DFT results

formula	case	method	remark	result
gaseous SbO2F⁺	doublet, cation of: fluorodioxoantimony	ωB97X-D3(BJ)	-	zero-point energy 0.176 eV
gaseous Ru(PMe3)⁺	quartet, cation of: (trimethylphosphine)ruthenium	ωB97X-D3(BJ)	-	zero-point energy 3.142 eV
gaseous Ti(OiPr)3⁺	singlet, cation of: triisopropoxotitanium	ωB97X-D3(BJ)	-	zero-point energy 8.099 eV
gaseous PbOF⁺	singlet, cation of: fluorooxolead	ωB97X-D3(BJ)	a ground state's spin is unsure	zero-point energy 0.105 eV
gaseous HfCp(NMe2)	name: (cyclopentadienyl)(dimethylamido)hafnium	ωB97X-D3(BJ)	-	zero-point energy 4.510 eV
gaseous TiF3(NH3)⁻	singlet, in loosely held pieces, anion of: amminetrifluorotitanium	ωB97X-D3(BJ)	a ground state's spin is unsure	zero-point energy 1.131 eV; lowest harmonic wavenumber 36 cm-1; highest harmonic wavenumber 3590 cm-1
gaseous PtOBr	name: bromooxoplatinum	ωB97X-D3(BJ)	a ground state's spin is unsure	zero-point energy 0.079 eV
gaseous IrH2F⁺	doublet, cation of: fluorodihydridoiridium	ωB97X-D3(BJ)	-	zero-point energy 0.477 eV
gaseous InCl(NH2)	name: amidochloroindium	ωB97X-D3(BJ)	-	zero-point energy 0.694 eV; lowest harmonic wavenumber 110 cm-1; highest harmonic wavenumber 3641 cm-1
gaseous Mo(NtBu)(NH2)⁻	triplet, anion of: amido(tert-butylimido)molybdenum	ωB97X-D3(BJ)	-	zero-point energy 4.067 eV
gaseous Sn(SiH3)2⁺	doublet, rearranged, cation of: bis(silyl)tin	ωB97X-D3(BJ)	-	zero-point energy 1.372 eV
gaseous WCl5(NEtMe)	name: pentachloro(ethylmethylamido)tungsten	ωB97X-D3(BJ)	-	zero-point energy 3.244 eV
gaseous CdCl2⁻	doublet, anion of: cadmium dichloride	ωB97X-D3(BJ)	-	zero-point energy 0.035 eV
gaseous HfMe(OMe)	name: methoxo(methyl)hafnium	ωB97X-D3(BJ)	-	zero-point energy 2.028 eV
gaseous SnCl3(NC4H8)	name: trichloro(pyrrolidino)tin	ωB97X-D3(BJ)	-	zero-point energy 3.373 eV
gaseous MoCpH2	name: (cyclopentadienyl)dihydridomolybdenum	ωB97X-D3(BJ)	-	zero-point energy 2.601 eV
gaseous SiH3(SiMe3)	name: (trimethylsilyl)silane	ωB97X-D3(BJ)	-	zero-point energy 3.716 eV
gaseous Co(CO)3⁺	triplet, cation of: tricarbonylcobalt	ωB97X-D3(BJ)	-	zero-point energy 0.620 eV; lowest harmonic wavenumber 68 cm-1; highest harmonic wavenumber 2325 cm-1
gaseous AlMe2⁺	singlet, cation of: dimethylaluminium	ωB97X-D3(BJ)	-	zero-point energy 1.943 eV
gaseous MoOClBr⁺	doublet, cation of: bromochlorooxomolybdenum	ωB97X-D3(BJ)	-	zero-point energy 0.156 eV
gaseous Nb(vinyl)F4⁻	doublet, anion of: tetrafluoro(vinyl)niobium	ωB97X-D3(BJ)	-	zero-point energy 1.327 eV
gaseous MgEtCl	name: chloro(ethyl)magnesium	ωB97X-D3(BJ)	-	zero-point energy 1.782 eV
gaseous IrFCl3	name: trichlorofluoroiridium	ωB97X-D3(BJ)	-	zero-point energy 0.164 eV; lowest harmonic wavenumber 24 cm-1; highest harmonic wavenumber 658 cm-1
gaseous WF5(NHMe)⁺	doublet, cation of: pentafluoro(methylamido)tungsten	ωB97X-D3(BJ)	the ion is at best metastable	zero-point energy 1.783 eV
gaseous GeH3I⁺	doublet, cation of: iodogermane	ωB97X-D3(BJ)	-	zero-point energy 0.642 eV; lowest harmonic wavenumber 191 cm-1; highest harmonic wavenumber 2284 cm-1
gaseous AlMeEt⁻	singlet, anion of: ethyl(methyl)aluminium	ωB97X-D3(BJ)	-	zero-point energy 2.647 eV
gaseous Ni(CO)2(OH2)⁺	doublet, cation of: aquadicarbonylnickel	ωB97X-D3(BJ)	-	zero-point energy 1.084 eV; lowest harmonic wavenumber 42 cm-1; highest harmonic wavenumber 3892 cm-1
gaseous MoO(Me-amd)	name: (N,N'-dimethylacetamidinato)oxomolybdenum	ωB97X-D3(BJ)	-	zero-point energy 3.674 eV
gaseous GaMe2Cl	name: chlorodimethylgallium	ωB97X-D3(BJ)	-	zero-point energy 1.993 eV
gaseous GaCl2(NMe3)⁻	singlet, anion of: dichloro(trimethylamine)gallium	ωB97X-D3(BJ)	-	zero-point energy 3.385 eV
gaseous AsH(iPr)	name: hydrido(isopropyl)arsenic	ωB97X-D3(BJ)	-	zero-point energy 2.756 eV
gaseous Ru(EtCp)(CO)2⁻	singlet, anion of: dicarbonyl(ethylcyclopentadienyl)ruthenium	ωB97X-D3(BJ)	-	zero-point energy 4.279 eV